{"formula": "BaCu2S2", "sg": "I41/amd", "lab value": "BaCu2S2 (α, Pnma): band gap = 2.3 eV", "xc": "HSE06", "computed direct gap Eg,dir [eV]": 2.724}
{"formula": "YSc3S8", "sg": "P1", "xc": "HSE06", "computed direct gap Eg,dir [eV]": 2.687}
{"formula": "Sn3GeO8", "sg": "P-4m2", "case": "(110) biaxial strain, ε∥ = +2%, ε⊥ = 0", "xc": "DD-PBE0", "computed direct gap Eg,dir [eV]": 3.701}
{"formula": "BeZnS2", "sg": "R3m", "case": "(0001) biaxial strain, ε∥ = +1.6%, ε⊥ = 0", "xc": "DD-RSH-CAM", "computed direct gap Eg,dir [eV]": 4.968}
{"formula": "BiTlF6", "sg": "R-3", "xc": "WC", "computed direct gap Eg,dir [eV]": 2.920}
{"formula": "SiN2", "sg": "Pa-3", "xc": "HSE06", "computed direct gap Eg,dir [eV]": 7.349}
{"formula": "Pb2MgSSe2", "sg": "Imm2", "xc": "LDA", "computed direct gap Eg,dir [eV]": 0.954}
{"formula": "CsHSe", "sg": "Ama2", "xc": "r2SCAN", "computed direct gap Eg,dir [eV]": 3.162}
{"formula": "LiKSSe4", "sg": "I-4", "xc": "PBEsol", "computed direct gap Eg,dir [eV]": 0.792}
{"formula": "Sc2InN3", "sg": "I4/mmm", "case": "(001) biaxial strain, ε∥ = +2.25%, ε⊥ = 0", "xc": "r2SCAN", "computed direct gap Eg,dir [eV]": 1.012}
{"formula": "Sr2CdO3", "sg": "P-3m1", "xc": "HSE06", "computed direct gap Eg,dir [eV]": 3.803}
{"formula": "xenotime-type LuAsO4", "case": "at 6 GPa", "xc": "HSE06", "computed direct gap Eg,dir [eV]": 6.218}
{"formula": "AgTeO", "sg": "P1", "case": "biaxial ε∥ = -2%, (001) plane", "xc": "HSE12", "computed direct gap Eg,dir [eV]": 2.062}
{"formula": "MgSnO2", "sg": "I4mm", "case": "(100) biaxial strain, ε∥ = +1%, ε⊥ = 0", "xc": "HSE06+D3", "computed direct gap Eg,dir [eV]": 3.034}
{"formula": "Sr2HfO4", "sg": "Pbam", "case": "biaxial ε∥ = -1.5%, (001) plane", "xc": "HSE06", "computed direct gap Eg,dir [eV]": 5.021, "E(ε) − E(0) [meV per atom]": 5.327, "direction-averaged in-plane stress σip (positive for tension) [GPa]": -3.903}
{"formula": "CsRbLi2I4", "sg": "Imm2", "case": "biaxial ε∥ = -1%, (100) plane", "xc": "HSE06", "computed direct gap Eg,dir [eV]": 4.564}
{"formula": "NiAs-type MgTe", "case": "(11-20) biaxial strain, ε∥ = +3%, ε⊥ = 0", "lab value": "unstrained MgTe (zincblende, F-43m): band gap = 3.4 eV (direct, low temperature)", "xc": "HSE06", "computed direct gap Eg,dir [eV]": 2.393}
{"formula": "anatase TiO2", "sg": "I41/amd", "case": "+0.5% uniaxial strain along [110]", "lab value": "unstrained TiO2 (anatase, I41/amd): smallest direct gap = 3.5 eV", "xc": "TASK", "computed direct gap Eg,dir [eV]": 3.276}
{"formula": "CsBH4", "sg": "F-43m", "xc": "DSH", "computed direct gap Eg,dir [eV]": 9.348}
{"formula": "CaSnO2", "sg": "Pmmn", "xc": "DD-r²SCANH", "computed direct gap Eg,dir [eV]": 1.468}
{"formula": "K2CaZrS4", "sg": "P2/m", "xc": "r2SCAN", "computed direct gap Eg,dir [eV]": 1.488}
{"formula": "K2PbGeBr6", "sg": "R3", "case": "at 3 GPa", "xc": "GLLB-SC", "computed direct gap Eg,dir [eV]": 3.128}
{"formula": "GaAl3N2P2", "sg": "P3m1", "case": "biaxial ε∥ = +3%, (0001) plane", "xc": "HSE06", "computed direct gap Eg,dir [eV]": 0.375, "E(ε) − E(0) [meV per atom]": 17.89, "direction-averaged in-plane stress σip (positive for tension) [GPa]": 5.981}
{"formula": "Y5InN6", "sg": "P2/m", "case": "biaxial ε∥ = +1.6%, (010) plane", "xc": "HSE06", "computed direct gap Eg,dir [eV]": 1.586, "E(ε) − E(0) [meV per atom]": 8.234, "direction-averaged in-plane stress σip (positive for tension) [GPa]": 5.677}